We ran r²SCAN-D4//ωB97X-D3(BJ) on the gas-phase ion-pair formation e⁻ + Ir(EtCp)(CO) → Ir(EtCp)⁻ + CO⁺ + e⁻ (remark: not checked against measurements; a ground state's spin is unsure) and found that its minimum energy thermochemically required for the reaction at 0 K is 15.99 eV. We ran B2GP-PLYP-D3(BJ)//ωB97X-D3(BJ) on the gas-phase dissociative ionization e⁻ + Ni(CO)2(NMe3) → Ni(CO)(NMe3) + CO⁺ + 2 e⁻ (remark: not checked against measurements) and found that its minimum energy thermochemically required for the reaction at 0 K is 15.45 eV. When the MoO + O⁻ channel of DEA to gaseous MoO₂ is calculated with B2GP-PLYP-D3(BJ)//ωB97X-D3(BJ) (remark: not checked against measurements), the minimum energy thermochemically required for the reaction at 0 K is 5.27 eV. When the gas-phase dissociative electron attachment e⁻ + TeEtCl → TeCl + C2H5⁻ is calculated with r²SCAN-D4//ωB97X-D3(BJ) (remark: not checked against measurements), the minimum energy thermochemically required for the reaction at 0 K is 2.41 eV. We ran ωB97M-V//ωB97X-D3(BJ) on the gas-phase dissociative ionization e⁻ + Ti(NEtMe)3 → Ti(NEtMe)2 + NEtMe⁺ (rearranged) + 2 e⁻ (remark: not checked against measurements) and found that its minimum energy thermochemically required for the reaction at 0 K is 8.71 eV. We ran PBE0-D3(BJ)//ωB97X-D3(BJ) on the GeH₂⁻ + GeH₂ channel of DEA to gaseous Ge₂H₄ (parent molecule: digermene) (remark: not checked against measurements) and found that its minimum energy thermochemically required for the reaction at 0 K is 0.79 eV. When the gas-phase dissociative ionization e⁻ + ZrCl3(dmp) → ZrCl3 + dmp⁺ (rearranged) + 2 e⁻ (dmp: 3-dimethylaminopropyl) is calculated with B2GP-PLYP-D3(BJ)//ωB97X-D3(BJ) (remark: not checked against measurements), the minimum energy thermochemically required for the reaction at 0 K is 8.81 eV. We ran PBE0-D3(BJ)//ωB97X-D3(BJ) on the gas-phase ion-pair formation e⁻ + SiH(NMe2) → Si(NMe2)⁺ + H⁻ + e⁻ (remark: not checked against measurements) and found that its minimum energy thermochemically required for the reaction at 0 K is 9.00 eV. When the gas-phase dissociative ionization e⁻ + SiCl2(OH)2 → SiCl(OH)2⁺ + Cl + 2 e⁻ is calculated with PBE0-D3(BJ)//ωB97X-D3(BJ) (remark: not checked against measurements), the minimum energy thermochemically required for the reaction at 0 K is 12.05 eV. We ran r²SCAN-D4//ωB97X-D3(BJ) on the gas-phase dissociative electron attachment e⁻ + B(OMe) → B + OCH3⁻ (remark: not checked against measurements) and found that its minimum energy thermochemically required for the reaction at 0 K is 4.66 eV. When dissociative electron ionisation of an isolated InF₂Cl molecule giving neutral InF₂, Cl⁺ and 2 outgoing electrons is calculated with ωB97M-V//ωB97X-D3(BJ) (remark: not checked against measurements), the minimum energy thermochemically required for the reaction at 0 K is 16.60 eV. When the gas-phase electron-impact dissociative ionization e + ZrO(OH) → Zr(OH)⁺ + O + 2e is calculated with PBE0-D3(BJ)//ωB97X-D3(BJ) (remark: not checked against measurements), the minimum energy thermochemically required for the reaction at 0 K is 13.72 eV.